Computed values

Q: What does vdW-DF-cx give for Cu4Ni (I4/mmm, #139)?
A: The density of states N(E) averaged over approximately EF ± 0.2 eV is 0.521 states/eV per atom.

Q: What does r²SCAN+rVV10 give for the (101) surface of Rb2NiBr4Cl2 (I4/mmm) (5.8 Å film)?
A: The EA is 5.68 eV.

Q: What does HSE06 give for a thin (110)-oriented layer of gallium nitride (about 8 Å thick, with Sc for the outermost Ga)?
A: The absorptance of the freestanding film at 589 nm is 0.395 % and the absorptance of the freestanding film at 193 nm is 17.28 %.

Q: What does HSE06 give for the (110) Sn2Pb3S3Se2 surface (I4mm, #107) (11.8 Å film)?
A: The theoretical band gap Eg is 1.69 eV.

Q: What does HSE06 give for the (11-20) NiCo2Ru surface (P-6m2, #187) (7.7 Å film) (remark: doubtful: the cells may be in different spin or electronic states, so their differences needn't come from the stated change)?
A: The density of states N(E) averaged over approximately EF ± 0.2 eV is 0.336 states/eV per atom and the spin polarization ratio near the Fermi energy is -9.66 %.

Task: estimate the HISS result for the (100) BiMnS2Br surface (C2/m, #12) (18.7 Å film) (remark: not the ground state).
Answer: maximum local spin moment 4.667 μB

Q: What does r2SCAN give for the (001) surface of Au2Ag3In2 (C2/m) (13.1 Å film) (remark: doubtful)?
A: The density of states N(E) averaged over approximately EF ± 0.2 eV is 0.368 states/eV per atom.

Task: estimate the r2SCAN result for the (100) Ir2Ti2Mg surface (P4/mbm, #127) (11.1 Å film).
Answer: theoretical band gap Eg 0.00 eV

Q: What does BEEF-vdW give for Ni13Ti3 (P-6m2, #187)?
A: The density of states N(E) averaged over approximately EF ± 0.4 eV is 1.063 states/eV per atom, the spin polarization ratio near the Fermi energy is -21.68 % and the maximum local spin moment is 0.575 μB.

Q: What does r²SCAN+SOC give for the (11-20) Ga3NPSb surface (P3m1, #156) (7.5 Å film)?
A: The E_surf is 0.15 J/m².

Task: estimate the PBEsol result for the point defect Si(Sn) in strontium stannate (Cmcm, #63) (1 in 6).
Answer: energy of substitution -1.77 eV

Q: What does HSE06+D3(BJ) give for AlGa3TeSe3 (P3m1, #156)?
A: The theoretical largest spacing between adjacent energy levels near the Fermi level is 1.401 eV and the theoretical HOMO-LUMO gap is 1.401 eV.

Task: estimate the rev-vdW-DF2 result for Ba2Ca3Ag2 (C2/m) (remark: doubtful: it relaxed to a cell whose proportions differ from the given one's by over 8%).
Answer: ΔEf -0.20 eV per atom

Task: estimate the rVV10 result for the point defect Be(Se) (site 3 of 3) in hafnium triselenide (P21/m, #11) (1 in 24) (remark: doubtful).
Answer: energy of substitution 1.41 eV

Task: estimate the r2SCAN result for the (001) surface of YIrO4 (P21/c) (7.2 Å film).
Answer: E_surf 1.36 J/m²

Task: estimate the HSE06 result for the (100) AuCuCs2Br6 surface (I4/mmm, #139) (15.1 Å film).
Answer: mean NN distance 2.681 angstrom, slab thickness d between the centres of the outermost atoms 15.21 angstrom and smallest interatomic separation 2.260 angstrom